Computed values

| Compound | Case | Theory | Remark | Result |
|---|---|---|---|---|
| gaseous V(O)H⁺ | doublet, cation of: hydridooxovanadium | ωB97X-D3(BJ) | - | Hirshfeld charge on the V atom 1.16 e; Hirshfeld charge on the O atom -0.14 e; Hirshfeld charge on the H atom -0.03 e; Hirshfeld spin population on the V atom 1.15; Hirshfeld spin population on the O atom -0.13; Hirshfeld spin population on the H atom -0.02 |
| gaseous V(SiH3)Cl3⁻ | triplet, anion of: trichloro(silyl)vanadium | ωB97X-D3(BJ) | - | Hirshfeld charge on the V atom 0.16 e; Hirshfeld charge on the silyl ligand -0.27 e; Hirshfeld charge on each Cl atom -0.30 e; Hirshfeld spin population on the V atom 1.89; Hirshfeld spin population on the silyl ligand -0.03; Hirshfeld spin population on each Cl atom 0.05 |
| gaseous VMe2 | name: dimethylvanadium | ωB97X-D3(BJ) | - | Hirshfeld charge on the V atom 0.46 e; Hirshfeld charge on each methyl ligand -0.23 e; Hirshfeld spin population on the V atom 2.97; Hirshfeld spin population on each methyl ligand 0.02 |
| gaseous VO(OH)3⁺ | doublet, cation of: trihydroxooxovanadium | ωB97X-D3(BJ) | - | Hirshfeld charge on the V atom 0.78 e; Hirshfeld charge on the lone O on the central V -0.17 e; least positive Hirshfeld charge on one hydroxo ligand 0.02 e; most positive Hirshfeld charge on one hydroxo ligand 0.35 e; Hirshfeld spin population on the V atom -0.05; Hirshfeld spin population on the lone O on the central V 0.10 |
| gaseous V(OH)4 | name: tetrahydroxovanadium | ωB97X-D3(BJ) | - | Hirshfeld charge on the V atom 0.60 e; least positive Hirshfeld charge on one hydroxo ligand -0.16 e; most positive Hirshfeld charge on one hydroxo ligand -0.14 e; Hirshfeld spin population on the V atom 0.93; lowest Hirshfeld spin population on one hydroxo ligand 0.01; highest Hirshfeld spin population on one hydroxo ligand 0.03 |
| gaseous VOF3⁻ | doublet, anion of: trifluorooxovanadium | ωB97X-D3(BJ) | - | Hirshfeld charge on the V atom 0.46 e; Hirshfeld charge on the O atom -0.43 e; Hirshfeld charge on each F atom -0.34 e; Hirshfeld spin population on the V atom 0.95; Hirshfeld spin population on the O atom -0.06; Hirshfeld spin population on each F atom 0.03 |
| gaseous VBr | name: vanadium monobromide | ωB97X-D3(BJ) | - | Hirshfeld charge on the V atom 0.31 e; Hirshfeld charge on the Br atom -0.31 e; Hirshfeld spin population on the V atom 3.91; Hirshfeld spin population on the Br atom 0.09 |
| gaseous VS⁻ | triplet, anion of: vanadium monosulfide | ωB97X-D3(BJ) | a ground state's spin is unsure | Hirshfeld charge on the V atom -0.37 e; Hirshfeld charge on the S atom -0.63 e; Hirshfeld spin population on the V atom 2.16; Hirshfeld spin population on the S atom -0.16 |
| gaseous VOCl3 | name: trichlorooxovanadium | ωB97X-D3(BJ) | - | Hirshfeld charge on the V atom 0.45 e; Hirshfeld charge on the O atom -0.21 e; Hirshfeld charge on each Cl atom -0.08 e |